DFT results

According to r2SCAN+rVV10, Bi2Mg8Te5 (I-4m2) has a magnetic moment of 0.00 μB/atom.
According to HSE06, Ba2Ag2ZnO2Se2 (Cmce) has a computed band gap Eg of 2.02 eV.
According to r2SCAN, TaSbO4F2 (C2/m) has a bulk elastic modulus of 47 GPa.
At the r2SCAN level, Sr6Mn2Fe2O13 (P4/mmm) shows a magnetic moment of 0.00 μB/atom.
According to HSE06, Zn2In2O5 (R3m) has an average volume per atom of 12.9 Å^3/atom.
At the r2SCAN+rVV10 level, Cs3Pd6Tl2Pb2Sn2 (P-3m1) shows a computed band gap Eg of 0.00 eV.
At the HSE06 level, La2MgS4 (Fd-3m) shows a computed lowest direct bandgap of 2.56 eV, a ρ_calc of 3.63 g/cc and an E_hull (compound itself excluded from the hull) of 126 meV per atom.
At the PET-MAD, on structures that it relaxed and DFT didn't level, the (0 0 1) facet of Cd2In2Te5 (C2) (remark: on (001), S next to Cd, H to Te) shows a MLIP activation barrier Ea for dissociation of adsorbed H2S at MLIP-optimized geometries of 0.60 eV, a transition-state energy for H2S dissociation (MLIP energies and geometries) of -0.17 eV and a co-adsorption energy of neighbouring H2S fragments from a machine-learning interatomic potential at its own optimised geometries of -0.28 eV.